Computed values

* TiN(111), with a full layer of F in the places of the next N versus amorphous SiO2 with 4.1 OH per nm², initial uptake of tricarbonyl(trimethylenemethane)ruthenium with no inhibitor, precursor pressure of 10 Pa: transition-state theory on rev-vdW-DF2//r2SCAN+rVV10 (no better than guessing on published processes) (remark: this method missed its lab check on sticking probabilities; first steps on ideal surfaces, not a film's selectivity; one patch of a glass that a learned potential made; the reference surface relaxed to a lower form; the slab has a lower form; this approach missed its lab check on selectivity; uptake on F-covered TiN may be too high) log10 of the uptake rate on F-covered TiN over that on SiO2 (150 °C) -14.1